hydroxylated monoclinic HfO2(-111), with 2.3 terminal OH and 2.3 bridging OH per nm², then modified (OH replaced by Cl: 3.1 per nm²), recoil ejection of HfCl2 from the surface, kick along the outward normal to the group HfCl2 as a whole with ligands that it shared with its neighbours, which has 5 Hf-O and 3 Cl-Hf bonds to the surface and whose Hf lies 1.83 Å below the highest atom, 1.31 nm² cell at 0 K, one trajectory after a recoil of 18.42 eV, the departing fragment being the kicked atoms with any ligands that hung on them, less any that have broken away by r2SCAN molecular dynamics => spin moment integrated in the departing fragment's atomic spheres at 14.8 fs 0.00 Bohr magnetons, spin moment integrated in the departing fragment's atomic spheres at 29.8 fs 0.00 Bohr magnetons, spin moment integrated in the departing fragment's atomic spheres at 46.3 fs 0.00 Bohr magnetons, spin moment integrated in the departing fragment's atomic spheres at 65.8 fs 0.00 Bohr magnetons, spin moment integrated in the departing fragment's atomic spheres at 88.3 fs 0.00 Bohr magnetons, spin moment integrated in the departing fragment's atomic spheres at 116.8 fs 0.00 Bohr magnetons
α-cristobalite SiO2(101) slab with 4.9 single Si–OH groups per square nanometer of surface, reaction O-GaMe2* + Me2NNH2 → O-GaMe(NHNMe2)* + CH4 (co-reactant's ligand exchange; following O-H* + GaMe3 → O-GaMe2* + CH4; the grafted Ga is bonded to one O and one OH of the surface), slab area 1.63 nm² per cell by r2SCAN+rVV10 => computed thin-slab E_g including surface states prior to reaction 5.27 eV, computed energy gap of the thin slab including surface states at the reaction's saddle point 5.47 eV, computed thin-slab band gap including surface states after the reaction and removal of any gaseous product 4.78 eV